Computed values

At the PBEsol ΔSCF on r2SCAN geometries level, the mean line of the regular Ta atoms inside the electrode in a stack of TaC–monoclinic HfO2–TaC junction with all three layers (001)-oriented (remark: one small model of the interface) shows a difference of the Ta 4f binding energy from that of gaseous TaF5 (the solid's counted from the Fermi level, and the gas's from the vacuum level) of -11.60 eV. At the r2SCAN ΔSCF level, a Ta atom (bonded to 6 N at 2.13 to 2.37 Å; 4.3 Å into the electrode from the electrode's outer plane) in a stack of TaN–monoclinic HfO2–TaN junction with all three layers (001)-oriented (remark: atoms' shifts narrowly missed their lab check; one small model of the interface; the stack has a lower, rebuilt form) shows a difference of the Ta 4f binding energy from that of gaseous TaF5 (the solid's counted from the Fermi level, and the gas's from the vacuum level) of -11.65 eV and a core-level Ta 4f binding-energy shift (relative to the mean line inside the electrode) of 0.30 eV. According to LAK ΔSCF on r2SCAN geometries, a Ta atom (bonded to 6 N at 2.15 to 2.27 Å; 4.4 Å into the electrode from the electrode's outer plane) in a stack of metal-insulator-metal stack (amorphous Al2O3, TaN(001) electrodes, O excess of 4.8 atoms/nm²) (remark: atoms' shifts narrowly missed their lab check; one small model of the interface; the stack has a lower, rebuilt form) has a difference of the Ta 4f binding energy from that of gaseous TaF5 (the solid's counted from the Fermi level, and the gas's from the vacuum level) of -11.58 eV and a core-level Ta 4f binding-energy shift (relative to the mean line inside the electrode) of 0.06 eV. According to LAK ΔSCF on r2SCAN geometries, a Ta atom (bonded to 5 O at 1.83 to 2.18 Å; 3.3 Å into the amorphous Ta2O5 from the electrode's outer plane) in a stack of metal-insulator-metal stack (amorphous Ta2O5, TiN(001) electrodes, O excess of 5.2 atoms/nm²) (remark: atoms' shifts narrowly missed their lab check; one small model of the interface; a final state screened by an electron from the metal, up to 1 eV under the poorly screened one; the oxide's binding energies are probably too high) has a difference of the Ta 4f binding energy from that of gaseous TaF5 (the solid's counted from the Fermi level, and the gas's from the vacuum level) of -10.01 eV. At the PBEsol ΔSCF on r2SCAN geometries level, the mean line of the regular Ta atoms inside the electrode in a stack of metal-insulator-metal stack (amorphous SiO2, TaN(001) electrodes, O excess of 4.0 atoms/nm²) (remark: one small model of the interface) shows a difference of the Ta 4f binding energy from that of gaseous TaF5 (the solid's counted from the Fermi level, and the gas's from the vacuum level) of -11.35 eV.